Crystal & Space group & Functional & Bulk modulus K [GPa] \\
\hline
Mn2Fe5Co & P3m1 & SevenNet-l3i5 (machine-learned potential) & 220 \\